Simulation summary

Mo₂N₃ [Cm] by r2SCAN -> elastic stiffness constant C46 -3.2 GPa
Bi₂Sr₅Sb₂ [Cmce] by r²SCAN+rVV10 -> elastic stiffness constant C11 66.8 GPa, elastic stiffness constant C12 15.8 GPa, elastic stiffness constant C13 15.7 GPa, elastic stiffness constant C22 67.6 GPa, elastic stiffness constant C23 22.8 GPa, elastic stiffness constant C33 66.8 GPa
CdZn4Te4Se [Imm2] by r²SCAN+rVV10 -> elastic stiffness constant C11 88.7 GPa, elastic stiffness constant C12 25.7 GPa, elastic stiffness constant C13 43.0 GPa, elastic stiffness constant C22 88.8 GPa, elastic stiffness constant C23 43.1 GPa, elastic stiffness constant C33 72.2 GPa
Cu₂SbAs [Amm2] by r2SCAN -> elastic stiffness constant C11 138 GPa, elastic stiffness constant C12 85.0 GPa, elastic stiffness constant C13 37.1 GPa, elastic stiffness constant C22 99.0 GPa, elastic stiffness constant C23 64.2 GPa, elastic stiffness constant C33 94.9 GPa